First-principles data

We ran r2SCAN + harmonic transition-state theory on Ge_2O≡Ge dangling bond near the Ge(001)/Al2O3 interface (0.3 Å into the Ge from interface 2, the lower (001) face of Ge against Al2O3, total charge 0, reaction: Ge-H + H2O → Ge-OH + H2) (remark: one path at one site in one model; only H's modes are counted; no tunnelling; not checked against measurements) and found that its kinetic isotope effect on the forward rate, hydrogen over deuterium (at 125 °C) is 4.2, its kinetic isotope effect on the forward rate, hydrogen over deuterium (at 400 °C) is 2.5, its kinetic isotope effect on the reverse rate, hydrogen over deuterium (at 125 °C) is 2.3 and its kinetic isotope effect on the reverse rate, hydrogen over deuterium (at 400 °C) is 2.1. We ran r2SCAN + harmonic transition-state theory on a germanium dangling bond with two Si back-bonds and one Ge back-bond near the SiO2/Si0.5Ge0.5(001) interface, Si0.5Ge0.5 relaxed (0.5 Å into the Si0.5Ge0.5 from interface 2, total charge 0, reaction: Ge• + HF → Ge-F + H) (remark: one path at one site in one model; the released atom ends up bonded, not free; only H's modes are counted; no tunnelling; not checked against measurements) and found that its kinetic isotope effect on the forward rate, hydrogen over deuterium (at 125 °C) is 4.6, its kinetic isotope effect on the forward rate, hydrogen over deuterium (at 400 °C) is 2.5, its kinetic isotope effect on the reverse rate, hydrogen over deuterium (at 125 °C) is 2.5 and its kinetic isotope effect on the reverse rate, hydrogen over deuterium (at 400 °C) is 1.9. When an N vacancy in the near-interface region of Si3N4 on polar-face Al0.25Ga0.75N (1.5 Å into the amorphous Si3N4 from interface 1, the metal face, (0001), of Al0.25Ga0.75N against Si3N4, total charge +1, reaction: the N vacancy + H2 → 2 H on its cations) is calculated with r2SCAN + harmonic transition-state theory (remark: one path at one site in one model; the bonds that change differ from those named; only H's modes are counted; no tunnelling; not checked against measurements), the kinetic isotope effect on the forward rate, hydrogen over deuterium (at 125 °C) is 2.7, the kinetic isotope effect on the forward rate, hydrogen over deuterium (at 400 °C) is 2.2, the kinetic isotope effect on the reverse rate, hydrogen over deuterium (at 125 °C) is 2.1 and the kinetic isotope effect on the reverse rate, hydrogen over deuterium (at 400 °C) is 1.7. When oxygen vacancy near the HfO2/Ge(001) interface (1.2 Å into the amorphous HfO2 from interface 1, the upper (001) face of Ge against HfO2, total charge +1, reaction: H in the O vacancy → the vacancy + H on a nearby anion) is calculated with r2SCAN + harmonic transition-state theory (remark: one path at one site in one model; only H's modes are counted; no tunnelling; not checked against measurements), the kinetic isotope effect on the forward rate, hydrogen over deuterium (at 125 °C) is 2.4 and the kinetic isotope effect on the forward rate, hydrogen over deuterium (at 400 °C) is 1.8.